With DFT-r2SCAN, we obtain for Zr5Al3C [P6_3/mcm] a bulk modulus of 108 GPa.
Calculations on BaSr7Cr8O32 [P1] with DFT-r2SCAN yield a bulk modulus of 60 GPa.
Calculations on Sc2Zr5O13 [R3] with DFT-PBEsol yield a bulk modulus of 208 GPa.
With DFT-r2SCAN, we obtain for Ba2InBi3 [Pnma] a bulk modulus of 27 GPa.
Calculations on Y3AlC3 [Pmma] with r2SCAN+rVV10 yield a bulk modulus of 89 GPa.
With r2SCAN+rVV10, we obtain for lambda-LaBO3 a bulk modulus of 117 GPa.
With DFT-r2SCAN, we obtain for Ti3BiTe [P2_1/m] a bulk modulus of 61 GPa.
With r2SCAN+rVV10, we obtain for CdZn3Ge4N8 [P1] a bulk modulus of 182 GPa.